First-principles data

1. GeH4 adsorbed on bare amorphous InGaZnO4, coverage 0.86 per nm², intact: r2SCAN+rVV10 (remark: one small patch, and a learned potential made the glass) shortest bond from adsorbate H to surface Zn 1.85 Å, largest change in Ge-H bond length on adsorption 0.061 Å